{"compound": "SrNi", "space_group": "Cmcm", "method": "r2SCAN meta-GGA", "V/N [Å3/atom]": 25.8}
{"compound": "SrBiO2Cl", "space_group": "Cmcm", "method": "r2SCAN+U", "net magnetization [Bohr magnetons per atom]": 0.00}
{"compound": "Mn5Co8Al3", "space_group": "R-3m", "method": "r2SCAN meta-GGA", "theoretical bandgap energy [eV]": 0.00}
{"compound": "B4O5S", "space_group": "C2", "method": "DFT (PBE)", "theoretical bandgap energy [eV]": 5.28}
{"compound": "Rb3Mg2F7", "space_group": "I4/mmm", "method": "DFT (PBE)", "mass density [g cm⁻³]": 3.82, "signed distance to the hull of all other phases (positive above) [meV atom⁻¹]": 1, "cohesion energy [eV per atom]": 4.27}
{"compound": "NaCuMn2O6", "space_group": "P63/mcm", "method": "r2SCAN+rVV10", "remark": "the magnetic order is undecided", "max. atomic moment [μB]": 2.53, "μ_0M_s [T]": 0.00, "energy of the lowest non-ferromagnetic order relative to the ferromagnetic state [meV per magnetic atom]": -81}
{"compound": "Y12Pd2Pb3", "space_group": "I4/mmm", "method": "r2SCAN meta-GGA", "V/N [Å3/atom]": 29.1}
{"compound": "Cs4PdHgSb2", "space_group": "C2/m", "method": "HSE06 hybrid DFT", "theoretical bandgap energy [eV]": 1.48}
{"compound": "HfSnS3", "space_group": "Pnma", "method": "r2SCAN+rVV10", "mass density [g cm⁻³]": 5.52, "signed distance to the hull of all other phases (positive above) [meV atom⁻¹]": -12, "cohesion energy [eV per atom]": 5.18, "expt.": "density = 5.578 g/cm³ (orthorhombic, calculated from X-ray cell)"}
{"compound": "FeGeO3(OH)", "space_group": "P21", "method": "r2SCAN+U", "theoretical minimum direct band gap [eV]": 2.56}
{"compound": "TaNi6Ga", "space_group": "P4/mmm", "method": "r2SCAN meta-GGA", "V/N [Å3/atom]": 11.5}
{"compound": "Sr5SnBr6", "space_group": "C2/m", "method": "r2SCAN+rVV10", "remark": "the crystal is unstable", "energy required to release solid Br [eV per Br atom]": 3.53}
{"compound": "Ca2RhNbO6", "space_group": "P2_1/c", "method": "r2SCAN meta-GGA", "V/N [Å3/atom]": 11.8}
{"compound": "NiCoMoO6", "space_group": "P312", "method": "r2SCAN+U", "V/N [Å3/atom]": 10.1}
{"compound": "NaNi2O4", "space_group": "P2_1/m", "method": "PBEsol+DMFT at 600 K, paramagnetic", "maximum root-mean-square z component of the instantaneous local moment in DMFT [μB]": 1.34, "largest screened local moment along one axis from paramagnetic DMFT [μB]": 0.9, "DMFT gap in the paramagnetic phase [eV]": 0.2}
{"compound": "Sr2MnO4F2·H2O", "space_group": "P-42_1m", "method": "r2SCAN+U", "V/N [Å3/atom]": 12.8}
{"compound": "Ba2SbI", "space_group": "R-3m", "method": "r2SCAN meta-GGA", "electronic dielectric permittivity ε_el (r2SCAN meta-GGA)": 6.02}
{"compound": "LiMnSi2O6", "space_group": "P2_1/c", "method": "r2SCAN+U", "max. atomic moment [μB]": 3.30, "μ_0M_s [T]": 0.00, "energy of the lowest non-ferromagnetic order relative to the ferromagnetic state [meV per magnetic atom]": -1}
{"compound": "LaAl4", "space_group": "I4/mmm", "method": "r2SCAN meta-GGA", "mass density [g cm⁻³]": 3.87, "signed distance to the hull of all other phases (positive above) [meV atom⁻¹]": 5, "cohesion energy [eV per atom]": 4.04, "total density of states (TDOS) at E_F [per eV per atom]": 0.50, "expt.": "density = 4.08 g/cm³ (tetragonal, X-ray density)"}
{"compound": "Os3Ga2B2", "space_group": "Cmmm", "method": "DFT (PBE)", "theoretical bandgap energy [eV]": 0.00}
{"compound": "Al2Si2O7", "space_group": "P-1", "method": "r2SCAN meta-GGA", "E_form [eV per atom]": -3.12, "expt.": "Al2Si2O7 (metakaolinite): formation enthalpy = -792.7 kcal/mol (298 K)"}
{"compound": "Fe2TiAl", "space_group": "Fm-3m", "method": "r2SCAN meta-GGA", "max. atomic moment [μB]": 0.79, "abs((N_↑ − N_↓)/(N_↑ + N_↓)) at E_F [%]": 93}
{"compound": "NiFe5O8", "space_group": "C2/m", "method": "r2SCAN+U", "max. atomic moment [μB]": 3.95, "μ_0M_s [T]": 0.47, "energy of the lowest non-ferromagnetic order relative to the ferromagnetic state [meV per magnetic atom]": -196}
{"compound": "SbSF", "space_group": "Cmc2_1", "method": "r2SCAN+D4", "net magnetization [Bohr magnetons per atom]": 0.00}